DFT results

Crystal & Symmetry & Theory & Result \\
\hline
KCePo2 & R-3m, #166 & r2SCAN+rVV10 & dNN(Ce–Po) 3.29 Å; dNN(K–Po) 3.58 Å \\
Na3Y3MnS8 & R-3m, #166 & r2SCAN meta-GGA & dNN(Mn–S) 2.44 Å; dNN(Y–S) 2.71 Å; dNN(Na–S) 2.87 Å \\
Sr2ZnSb2 & Cmc21 & r2SCAN+rVV10 & dNN(Zn–Sb) 2.74 Å; dNN(Sr–Sb) 3.22 Å \\
Rb2PbBi2 & C2/m, #12 & r2SCAN+rVV10 & Bi–Bi nearest-neighbor distance 3.07 Å; dNN(Pb–Bi) 3.11 Å; dNN(Rb–Bi) 3.67 Å; dNN(Rb–Pb) 3.79 Å \\
TaNbSi2P2 & P4mm, #99 & r2SCAN meta-GGA & Si–Si nearest-neighbor distance 2.42 Å; dNN(Nb–P) 2.62 Å; dNN(Ta–P) 2.62 Å \\
ScNbNi6 & Pmm2 & r2SCAN meta-GGA & Ni–Ni nearest-neighbor distance 2.45 Å; dNN(Sc–Ni) 2.58 Å; dNN(Nb–Ni) 2.59 Å \\
VNiPt2 & I4/mmm, #139 & r2SCAN meta-GGA & dNN(Ni–Pt) 2.66 Å; dNN(V–Pt) 2.66 Å \\
SrCu9Ga4 & I4/mcm & r2SCAN meta-GGA & Cu–Cu nearest-neighbor distance 2.48 Å; dNN(Cu–Ga) 2.48 Å; dNN(Sr–Ga) 3.39 Å \\
YRhAs & P-62m, #189 & r2SCAN meta-GGA & dNN(Rh–As) 2.62 Å; dNN(Y–As) 2.85 Å \\
CaZn2Ge2 & C2/m, #12 & r2SCAN meta-GGA & Ge–Ge nearest-neighbor distance 2.51 Å; dNN(Zn–Ge) 2.53 Å; dNN(Ca–Ge) 3.09 Å \\
CsSb(PO4)2 & R-3, #148 & r2SCAN meta-GGA & dNN(P–O) 1.48 Å; dNN(Sb–O) 1.96 Å; dNN(Cs–O) 3.14 Å \\
NaV3(PO4)3 & Ima2, #46 & r2SCAN+U & dNN(P–O) 1.51 Å; dNN(V–O) 2.00 Å; dNN(Na–O) 2.56 Å \\
Rb2GeF6 & P-3m1 & r2SCAN meta-GGA & dNN(Ge–F) 1.81 Å; dNN(Rb–F) 2.95 Å \\
Y2Mg6Zr & P6/mmm, #191 & r2SCAN meta-GGA & Mg–Mg nearest-neighbor distance 2.89 Å; Y–Y nearest-neighbor distance 3.28 Å; Zr–Zr nearest-neighbor distance 3.28 Å \\
Heusler LiPd2Ge & Fm-3m, #225 & r2SCAN meta-GGA & dNN(Li–Pd) 2.61 Å; dNN(Pd–Ge) 2.61 Å \\
Sr3MnO5 & I4/mcm, #140 & r2SCAN+U & dNN(Mn–O) 1.77 Å; dNN(Sr–O) 2.47 Å \\